DFT results

Pb2Pt2SSe3 [#99] by DFT (PBEsol) -> B0 69 GPa
GaMn3Zr2 [#166], at 5 GPa by DFT-LDA -> density of states within about 0.2 eV of the Fermi energy 1.114 states/eV per atom
Ge2HfO8Ti [#44], +1.5% biaxial strain in the (001) plane by HSE06 hybrid DFT -> calculated energy band gap 3.45 eV
MnRuBr6 [C2/m], -2.4% biaxial strain in the (010) plane, other dimensions held by r²SCAN+rVV10 -> calculated energy band gap 0.00 eV
Co5Ti [#216], on the lattice of HfCo5 by optB86b-vdW (remark: doubtful) -> density of states within about 0.2 eV of the Fermi energy 1.312 states/eV per atom, spin polarization ratio near the Fermi energy -73.04 %, highest spin moment of any atom 1.686 Bohr magnetons
C10H6N2O4 [#2], at 4.5 GPa by r²SCAN+D3(BJ) -> lowest q = 0 optical phonon frequency ν_opt (minus sign if imaginary) 71.02 cm^-1
NiPt2Si3Ti3 [#156], +1% uniaxial strain along [11-20] by r2SCAN meta-GGA (remark: doubtful) -> CBM effective mass 2.01 m0
Au3In [Pmmn], +0.75% biaxial strain in the (001) plane by SOGGA (remark: doubtful) -> strain energy 0.924 meV/atom
MgLaLuO4 [Aem2], at 6 GPa by AM05 (remark: doubtful) -> hole effective mass mh* harmonically averaged over directions 1.775 m0
orthorhombic potassium metaaluminate, +0.8% biaxial strain in the (001) plane by r2SCAN meta-GGA (remark: doubtful) -> hole effective mass mh* harmonically averaged over directions 4.317 m0
CaHf2O6Sr [#31] by TM (remark: doubtful: it includes the strain energy of another functional's geometry) -> heat of formation -3.50 eV per atom
Ta2W9Mo [P-3m1], +1.6% biaxial strain in the (11-20) plane by LAK -> density of states within about 0.4 eV of the Fermi energy 0.359 states/eV per atom
Al5Zn [#51] by HSE06 hybrid DFT -> density of states within about 0.4 eV of the Fermi energy 0.344 states/eV per atom
O12Sc6Te [#148], at 8 GPa by r2SCAN meta-GGA -> median optical transition energy 8.899 eV
HfZr2S3Se3 [R3] by MACE-MPA-0+D3(BJ) (machine-learned potential) -> V/N 23.1 A^3/atom
GaIn6P7 [#146] by MACE-MPA-0 (machine-learned potential) (remark: without LO-TO splitting) -> top zone-centre optical mode 325 cm^-1
Al8Hf [#139] by HSE06 hybrid DFT -> heat of formation -0.09 eV per atom
B2 ZnY [Pm-3m] by PET-OMat-S (machine-learned potential) (remark: without LO-TO splitting) -> top zone-centre optical mode 137 cm^-1
Mn3STe2 [#156] by r2SCAN meta-GGA (remark: doubtful: it includes the strain energy of another functional's geometry) -> heat of formation -0.65 eV per atom
dicopper oxide (Cu2O) [#227] by HSE06 hybrid DFT -> calculated energy band gap 2.61 eV; vs experiment: Cu2O (phase not stated): band gap 2.0 eV (298 K, bulk, approximate value)
Pt2CoNi9 [P4/mmm] by MACE-MPA-0 (machine-learned potential) (remark: without LO-TO splitting) -> top zone-centre optical mode 255 cm^-1
CdCs2Pb [#63] by r2SCAN meta-GGA -> B0 11 GPa
Cd6W [#225] by DFT-LDA -> density of states within about 0.2 eV of the Fermi energy 0.575 states/eV per atom
AlC2Nb [#123] by MACE-MPA-0 (machine-learned potential) -> B0 220 GPa
Hf7AlC2N2 [Pmm2], at 8 GPa by DFT (PBEsol) -> V/N 14.4 A^3/atom
C2Mn6O [#65] by r2SCAN meta-GGA -> V/N 11.3 A^3/atom
HgI2 [C2/m], on the lattice of CdI2 by rVV10 -> calculated Eg^dir 0.972 eV; vs experiment: unstrained HgI2 (tetragonal, P42/nmc): band gap 2.13 eV (298 K)
Mn2Se4Sn [#121] by DFT-LDA -> net magnetic moment μ 0.00 μB per atom
Fe2Mn2Ni3 [#160], at 5 GPa by PBEsol+DMFT -> largest long-lived d-shell local moment in the paramagnetic state 1.403 Bohr magnetons, highest instantaneous on-site magnetic moment of the d electrons 2.419 Bohr magnetons, mass enhancement m*/m 2.179
Co3Fe2In [#12] by DFT (PBEsol) -> V/N 12.2 A^3/atom
AgAu4Ca2In6Y4Zn [#44] by r2SCAN meta-GGA -> V/N 22.9 A^3/atom
HfAlNbN3 [P3m1] by PET-OMat-S (machine-learned potential) -> heat of formation -1.28 eV per atom